First-principles data

MoMgF6 in Fm-3m, cubic by MACE-MPA-0 (machine-learned potential) => bulk modulus B_0 68 GPa
In2AsP in Pmn21 by GGA-PBEsol (remark: doubtful: the gap is so narrow that the bands may be crossed or inverted) => theoretical band gap 0.07 eV
SnZrCu4S6 in Cm, monoclinic by MACE-MPA-0 (machine-learned potential) => cell volume per atom 20.4 Å³ per atom
Sn2TiSc3N2 in P3m1, trigonal, +0.8% biaxial strain in the (0001) plane by r²SCAN => lattice strain perpendicular to the (0001) planes -0.389 %
HfZr2PdNi3Sb4 in Pm, on the lattice of HfZr2PdNi3As4 by r²SCAN => average distance from each atom to its closest neighbor 2.486 Å, first-shell ⟨d⟩ at the Sb site 2.645 Å
Pd5Co3 in P4/mmm, tetragonal by EAM (force field) => bulk modulus B_0 197 GPa
silver(I) metaphosphate in R-3, rhombohedral by GGA-PBEsol => electron band mass 0.39 m₀
IrCoAl2 in P4/mmm, +1% biaxial strain in the (001) plane by GGA-PBEsol => magnetic moment 0.05 μB/atom
Cu4W in I4/m, tetragonal by r²SCAN => elastic constant C33 270.8 GPa, elastic constant C44 68.16 GPa, ν_H 0.414, longitudinal wave velocity of the polycrystalline aggregate 4.563 km/s, shear sound speed (polycrystalline) 1.750 km/s, Debye temperature Θ_D from the average sound velocity 255.3 K
Mn2C in I4/mcm by r²SCAN (remark: doubtful) => cell volume per atom 9.5 Å³ per atom
Mn2CuSrF8 in Cmmm, orthorhombic by r²SCAN (remark: doubtful) => cell volume per atom 14.1 Å³ per atom
As2Sb2STe5, sheet by LDA => electron affinity χ 4.31 eV
PtRu4Nb3 in I4/mmm, tetragonal by GGA-PBEsol => softest optical mode frequency at q = 0 (negative if unstable) -64.71 1/cm
Al3Ni2 in I4/mmm, tetragonal by AM05 => density of states N(E) averaged over approximately E_F ± 0.2 eV 0.262 states/eV per atom
P3Cl14Br in I4/m, tetragonal, -2% uniaxial strain along [110] by r²SCAN => electron band mass 0.86 m₀
Hg2TlCsSb2 in P-3m1, trigonal by r²SCAN => E_form -0.25 eV/atom
GaB3N4 in Imm2, orthorhombic, at 2 GPa by GFN1-xTB (tight binding) => electron band mass 0.77 m₀
CdMg2GeO4 in Cm, monoclinic by HSE06@PBE => theoretical lowest direct bandgap 2.034 eV
FePd2Zn in I4/mmm, spins 90° spiral by r²SCAN => density of states N(E) averaged over approximately E_F ± 0.4 eV 0.561 states/eV per atom, largest single-site spin moment (m_max) 3.377 μ_B, energy difference E − E(ferromagnetic start) 92.01 meV per Fe atom
ordered Ga0.375Al0.625As in Cm, monoclinic, +0.75% uniaxial strain along [001] by GGA-PBEsol => theoretical band gap 0.94 eV
In2Ni2Au in I4mm, tetragonal by PET-OMat-S (machine-learned potential) => E_form 0.04 eV/atom
B2 LaCd by r²SCAN => mass per unit volume 6.865 g cm⁻³, average distance from each atom to its closest neighbor 3.405 Å, length of lattice vector a 3.932 Å, mean bond length between the Cd site and its 8 nearest neighbours 3.405 Å [observed: a = 3.91 Å (CsCl type (B2))]
trilead tetraoxide in Pbam, orthorhombic, at 9 GPa by HSE => theoretical lowest direct bandgap 1.702 eV, directionally averaged hole effective mass (harmonic mean) 0.300 m₀
Hg6MgTe7 in R3m, rhombohedral by PET-MAD-S 1.6+D3(BJ) (machine-learned potential) => cell volume per atom 34.6 Å³ per atom